According to r2SCAN+rVV10, the etch step (*N)2SnF2 + HF(g) → (*N)SnF3···*NH (HF adding across the Sn-N back bond; once the site has reacted with 1 HF; Sn in place of the reacting Si atom; the site also has a dative bond to *NH2) on NH2/NH-terminated β-Si3N4(0001) (6.0 NH2/nm², 6.0 NH/nm²) (simulation cell of 1.50 nm²) (remark: charges from the smooth valence density) has a Bader charge QB (reacting Sn, TS) of 2.45 e, a Bader charge QB (reacting N, TS) of -2.04 e, a Bader charge QB (reacting F, TS) of -0.78 e and a Bader charge QB (reacting H, TS) of 0.61 e.
According to PBEsol, Ru on Hf's site in a stack of amorphous HfO2 between Ru(0001) electrodes (2.1 Å from the electrode's outer plane at interface 1, at a site bonded to 5 O + 3 Ru, 10.5×10¹³ per cm²) (remark: one site in one model; includes another atom's leaving its site; includes a wider rearrangement of the stack; not checked against measurements) has a formation energy at the electrode's Fermi level (against hcp Ru and hcp Hf) of 6.13 eV.
At the r2SCAN+rVV10 level, aluminum-doped ZrO2 in the polar Pca2_1 phase, Al on 18.8% of cation sites with compensating V_O on 4.69% of O sites (cell and ions relaxed to zero stress, single Zr26Al6O61 SQS cell, single-domain state, 1 along the long axis, 3 along P measured from the fluorite phase) (remark: not checked against measurements; the polar phase is strongly distorted; functionals disagree widely) shows an e33 of -0.57 C/m2.
According to RPBE at r2SCAN's lattice, a Mg substitutional on Zr complexed with H at an interstitial site (Mg_Zr–H_i) in m-ZrO2 (charge -1, C1 symmetry, local vibrational mode: the 2nd highest of 2, a bend or wag of H across its bond to O) has a harmonic frequency of 1133 1/cm.
According to ωB97M-V//r2SCAN+rVV10, the reaction O-H* + ZrCl4 → O-ZrCl3* + HCl on amorphous SiO2 with 4.1 OH per nm² (1.45 nm² cell) (remark: not checked against measurements; one patch of a glass that a learned potential made; the slab has a lower form) has a ΔE_rxn (separated reactants → adsorbed products) of -1.14 eV, a net reaction energy with reactants and products at infinite separation of -0.66 eV and a by-product desorption energy of 0.48 eV.
According to ωB97X-D3(BJ), the complex of RhH(CH2CHCH2)2 with Si(CH2CHCH2)(CH3)3 formed when Rh(CH2CHCH2)3 and SiH(CH3)3 exchange ligands in the gas phase (in the singlet electronic state) has a Si–C distance (bond formed in the reaction) of 1.89 Å and a bond order (Mayer) of the Si–C bond formed on going from reactants to products of 1.03.
According to HSE06 (relaxed in HSE06), a single F-for-O substitution in an amorphous InGaZnO4 model obtained by cooling at 270 K ps⁻¹ (oxygen site, original nearest neighbors: Zn 1.93 Å, In 2.06 Å, In 2.13 Å) (remark: a learned potential made the glass; not checked against measurements; one site in one model) has a reaction energy for filling the oxygen vacancy with ½F2 (charge state 0 → +1, Fermi level at the CBM, negative if favorable) of -4.71 eV and a reaction energy for filling the oxygen vacancy with ½F2 (charge state +2 → +1, Fermi level at the CBM, negative if favorable) of -4.60 eV.
At the transition-state theory on HSE06-D3(BJ)//r2SCAN+rVV10 level, the reaction Si-H* + MoOF4 → Si-F* + MoHOF3 on H-capped silicon (100)-(2×1) surface, one H on each atom of the dimers (A = 1.18 nm², P = 10 Pa) (remark: not checked against measurements) shows an Ea,des of the gaseous product at 250 °C (Arrhenius) of 0.42 eV and a log10 of the desorption rate constant of the gaseous product in s⁻¹ at 250 °C of 12.8.
According to B2GP-PLYP-D3(BJ)//ωB97X-D3(BJ), the dissociative attachment process e + AlF2Cl → F⁻ + AlFCl in the gas phase (remark: not checked against measurements) has a thermodynamic threshold energy at 0 K of 3.22 eV.
At the detailed balance with unit sticking on r2SCAN+rVV10//rev-vdW-DF2 level, Al(N(CH3)2)F2(ads) on RhAl(110) terminated by a mixed Al/Rh layer (remark: the same calculation in rev-vdW-DF2 missed its lab check on binding energies) shows a log10 of the desorption rate constant in s⁻¹ at 200 °C of -9.7, a log10 of the desorption rate constant in s⁻¹ at 300 °C of -4.9 and a log10 of the desorption rate constant in s⁻¹ at 400 °C of -1.5.
At the harmonic transition-state theory on RPBE//rev-vdW-DF2 level, the elementary step CH3CH2CH2CH2* → CH3CH2CH2CH* + H* at the N/Ti-terminated (100) surface of TiN shows a 200 °C forward rate constant, log10(k/s⁻¹) of -9.9, a 300 °C forward rate constant, log10(k/s⁻¹) of -6.0, a 400 °C forward rate constant, log10(k/s⁻¹) of -3.2 and a common logarithm of the rate constant of the back reaction in s⁻¹ per site, at 300 °C and unit coverages of 7.0.
According to a collision-limit estimate on PBE0-D3(BJ), the gas-phase reaction NiCl2(NH2Me) → NiCl2 + MeNH2 (remark: not checked against measurements) has a log10 of an upper bound on the high-pressure rate constant in s⁻¹ at 200 °C of 2.4, a log10 of an upper bound on the high-pressure rate constant in s⁻¹ at 300 °C of 4.9 and a log10 of an upper bound on the high-pressure rate constant in s⁻¹ at 400 °C of 6.7.